Computed values

r2SCAN on HSE06 geometries gives the F–N complex (F(O)–N(O)) in bixbyite indium(III) oxide [Ia-3, No. 206] (+1 charge state, S = 1/2, symmetry close to C1) a net spin magnetization summed over all F sites of 0.01 electrons, a net spin magnetization summed over all In sites of -0.01 electrons, a net spin magnetization summed over all N sites of 0.84 electrons and a net spin magnetization summed over all O sites of 0.16 electrons.
LC-ωPBE-D3(BJ)/SMD//B3LYP-D4 gives the Si-O bond-breaking step in wet etching of SiO2 (modeled by the Si(OH)2F-OSiH3 cluster) by liquid water (associative pathway in pure water, 3 extra explicit H2O) (remark: this method missed its lab check) a ΔG(TS4) vs. separated reactants (Si–O cleavage, 25 °C) of 54.8 kJ mol⁻¹ and a Gibbs free energy of the product complex relative to the separated reactants at 25 °C of 21.7 kJ mol⁻¹.
LDA predicts that ferroelectric orthorhombic (Pca2_1) ZrO2 with 1.56% uncompensated oxygen vacancies (per O site) (film orientation: (001), biaxial strain: +2%, cell: Zr32O63, single domain, long axis: 1, polarization direction (fluorite reference): 3) (remark: not checked against measurements) has an elastic modulus C44 of 83 GPa, an elastic modulus C55 of 83 GPa and an elastic modulus C66 of 112 GPa.
r2SCAN predicts that V_In + H near the interface of a-Al2O3 on a-In3GaZn2O8 (2.3 Å deep in a-In3GaZn2O8, measured from interface 1) (remark: one site in one model; includes a wider rearrangement of the stack; the defect moves or rebonds away from this site; not checked against measurements) has an energy to release H to an interstitial site 5.3 Å into amorphous In3GaZn2O8, Fermi level at the CBM of amorphous In3GaZn2O8 of 0.67 eV.
HSE06 on r2SCAN+rVV10 geometries gives a parallel bilayer of MoSi2N4 in AbBcBbA BcCaCcB stacking (sites lettered from the bottom, anions in capitals) (remark: not checked against measurements) an electrostatic potential offset Δφ of the upper layer relative to the lower (averaged over atomic positions) of 122.4 mV.
r2SCAN with half a core hole predicts that an O atom (neighbours Ga at 1.84 Å (which has 4 O), Ga at 1.84 Å (4 O), Zn at 2.00 Å (4 O)) in amorphous phase of In-Ga-Zn-O with 1:3:2 cation stoichiometry (quench 1, defect-free, rearranged to lower energy, 1 eV broadening, energies calibrated to expt. ZnO peak) (remark: such values missed their lab check; a learned potential made the glass) has a photon energy at which the O K-edge absorption cross section first reaches 0.25 Mb of 532.74 eV, an O K-edge absorption centroid position in the 528–548 eV window of 539.09 eV and a photon energy at the only peak of the oxygen K-edge X-ray absorption spectrum of 537.1 eV.
transition-state theory with Eckart tunneling on PBE0-D3(BJ)//ωB97X-D3(BJ) predicts that the ligand-exchange pathway from NbI5 + SiH2Cl2 to NbClI4 + SiH2ClI in the gas phase (remark: not checked against measurements) has a log₁₀[k∞(100 °C)/(cm³ molec⁻¹ s⁻¹)] of -24.7, a log₁₀[k∞(200 °C)/(cm³ molec⁻¹ s⁻¹)] of -22.8, a log₁₀[k∞(300 °C)/(cm³ molec⁻¹ s⁻¹)] of -21.5 and a log₁₀[k∞(400 °C)/(cm³ molec⁻¹ s⁻¹)] of -20.5.
RPBE on rescaled r2SCAN geometries predicts that a H interstitial (H(i)) in tetragonal TiAlN2 [I41/amd, No. 141] (p(H2) = 1 bar, compound formation neglected) (remark: not checked against measurements) has a log₁₀ solubility of H (H/host atomic ratio) at 100 °C of -38.5, a log₁₀ solubility of H (H/host atomic ratio) at 400 °C of -22.8 and a log₁₀ solubility of H (H/host atomic ratio) at 800 °C of -15.5.